Computed values

[r2SCAN+D3(BJ)] cubic strontium titanium trioxide: lowest optical phonon at the zone centre (negative if imaginary) = -47.53 cm⁻¹, mean electronic relative permittivity = 5.625; vs measured: electronic permittivity 6.1 (from refractive index squared)
[PET-OMat-S (machine-learned potential)] CdBrI, sheet, in-plane strain: +1.6%, biaxial: energy relative to the unstrained cell = 2.586 meV/atom, mean in-plane stress, positive in tension = 0.488 N/m
[PBE+U] triclinic La4TiV2O12 [P1]: formation energy = -3.4 eV/atom
[PET-OMat-S (machine-learned potential)] monoclinic Zr2SbSi3 [C2/m]: volume = 19 Å³/atom